Simulation summary

DFT-PBEsol gives K2MoO6Ti (space group P4/mmm, tetragonal) (at 5 GPa) a mean density of states in a window of roughly ±0.2 eV centred on EF of 0.091 states/eV per atom. DFT-PBEsol predicts that F2NaRb (space group R-3m, rhombohedral) (remark: without LO-TO splitting) has a highest Γ-point phonon frequency of 277 cm-1.